Simulation summary

crystal, symmetry, system, expt., theory, remark, result
LaV2Cu2, P-3m1, -, -, DFT-r2SCAN, the magnetic order is undecided, largest local moment 1.47 μ_B; magnetic polarization J 0.00 T; modulus of the electron spin polarization P(EF) 0.00 %
HgMgTe4Zn2, I-42m, -, -, DFT-HSE06, -, computed VBM–CBM gap 1.88 eV
chalcopyrite copper gallium sulfide, -, -, -, DFT-r2SCAN, -, energy liberated on incorporation of O2 4.04 eV per molecule; first-step O2 uptake by mass 6.1 %
Co2MnO6Si, P2_1/c, -, -, r²SCAN+U, -, atomic volume 10.2 Å3/atom
C2F2Ge5, P-3m1, -, -, r²SCAN+rVV10, -, atomic volume 17.9 Å3/atom
Al2MnRh, I4/mmm, -, -, DFT-r2SCAN, -, computed VBM–CBM gap 0.00 eV
As8Ba11Fe6O40, C2/m, -, -, r²SCAN+U, -, mass per unit volume 4.86 g/cm^3
Ba2O(O2), I41/amd, -, -, DFT-r2SCAN, -, atomic volume 18.6 Å3/atom
Pd5V, Cmmm, "double counting: fixed, bands: pbesol, kelvin: 600", -, "PBEsol+DMFT at 600 K with a fixed double counting, paramagnetic", -, "charge gap of the paramagnetic DMFT solution 0.0 eV; DMFT mass enhancement 1.60; DMFT Sommerfeld coefficient per mole of formula units 30.0 mJ/(mol K²); max. long-lived local moment mz (DMFT, PM phase) 1.04 μ_B; maximum DMFT instantaneous local moment √⟨m_z²⟩ 2.13 μ_B"
FLuO3Th, R-3m, -, -, DFT-r2SCAN, -, enthalpy of formation -4.13 eV per atom
L12 Mn3Ir, Pm-3m, -, density = 11070 kg/m³ (L12 (AuCu3 type)), DFT-r2SCAN, -, mass per unit volume 10.66 g/cm^3; cohesive energy 4.57 eV per atom; density of states at the Fermi level 0.374 per eV per atom
ZnIn2SnO6, Ibca, -, -, r²SCAN+rVV10, -, atomic volume 12.2 Å3/atom
Al2O4V, Pmmn, -, -, DFT-HSE06, -, magnetic moment 0.00 Bohr magnetons per atom
AuCuNiSe, Immm, -, -, r²SCAN+rVV10, -, enthalpy of formation -0.18 eV per atom
FIrS, Pnma, -, -, r²SCAN+rVV10, -, mass per unit volume 8.91 g/cm^3; energy relative to the most stable decomposition products 60 meV atom⁻¹; cohesive energy 4.80 eV per atom
Zn3ZrO5, Pc, -, -, DFT-r2SCAN, -, computed VBM–CBM gap 2.29 eV
Y5N4, C2/m, -, -, DFT-r2SCAN, -, magnetic moment 0.00 Bohr magnetons per atom
AsI2RbSr2, P-3m1, -, -, DFT-r2SCAN, -, enthalpy of formation -1.69 eV per atom
Mn2O5Y2, Cm, -, -, r²SCAN+U, -, magnetic moment 0.00 Bohr magnetons per atom
Pb5TiO8, Cccm, -, -, DFT-HSE06, -, computed direct gap Eg^dir 2.56 eV
CrO7V3, P-1, -, -, r²SCAN+U, -, K0 209 GPa
CoGaNbO6, P321, -, -, r²SCAN+U, -, atomic volume 9.9 Å3/atom
Ti2Ni9Si, R-3m, "(02-21) surface, no spin", -, DFT-r2SCAN, -, surface formation energy 2.37 J/m^2
Co2Rh3Be2Al2, I4/mmm, -, -, DFT-r2SCAN, -, mass per unit volume 7.95 g/cm^3; cohesive energy 5.20 eV per atom; density of states at the Fermi level 0.329 per eV per atom
LiGaTe2 (lithium gallium telluride), I-42d, -, -, r²SCANh, -, enthalpy of formation -0.71 eV per atom
Li6NSb, Cmme, -, -, r²SCAN+rVV10, -, magnetic moment 0.00 Bohr magnetons per atom
Cs2Co2O5, Cmcm, -, -, DFT-r2SCAN, -, atomic volume 22.1 Å3/atom
HoVO4 (holmium orthovanadate), P2_1/c, -, -, DFT-r2SCAN, -, enthalpy of formation -3.23 eV per atom
GeSrW4, Pmma, -, -, DFT-r2SCAN, -, atomic volume 20.3 Å3/atom
NbNi2Si, Pmn2_1, -, -, DFT-r2SCAN, -, mass per unit volume 7.84 g/cm^3; energy relative to the most stable decomposition products 81 meV atom⁻¹; cohesive energy 5.65 eV per atom; density of states at the Fermi level 0.57 per eV per atom
GeInO, C2/c, -, -, DFT-r2SCAN, -, enthalpy of formation -1.01 eV per atom
Fr8Te3, Pm-3m, -, -, r²SCAN+rVV10, -, atomic volume 68.0 Å3/atom